Compound	Symmetry	Case	Theory	Result
rhombohedral HgPbS2	R3m	-	PBE+D3	volume per atom 24 A^3/atom
MoSiC2	P3m1	+3% biaxial strain in the (10-10) plane	DFT (PBEsol)	volume per atom 12 A^3/atom
monoclinic AlIn2N3	Cm	-	DFT (PBEsol)	density 6.037 g/cc; mean nearest-neighbor separation 1.996 Å; unit-cell edge length a 12.51 Å; b lattice parameter 3.377 Å; unit-cell parameter c 8.066 Å; lattice angle β of the conventional cell 105.3 °
trigonal NiCoRuSi6	P3m1	+2% [1-100] uniaxial strain	DFT (PBE)	electronic DOS in a window of about ±0.2 eV centered on the Fermi energy 0.349 states/eV per atom
RuIrO4	P21/c	-4.5% biaxial strain in the (001) plane	r2SCAN meta-GGA	maximum first-shell bond length around oxygen 1.996 Å; ε_⊥ (normal to the (001) plane) 4.484 %
In4PSb3	P3m1	+0.8% biaxial strain in the (0001) plane	vdW-DF2	calculated VBM–CBM gap 0.0 eV
LuAlO3	R3c	+1.6% biaxial strain in the (0001) plane, other dimensions held	DFT (PBEsol)	calculated smallest direct gap 4.757 eV
monoclinic Ti6Hf2CN3	C2/m	-4.5% [100] uniaxial strain	PET-MAD-S 1.6 (machine-learned potential)	volume per atom 13 A^3/atom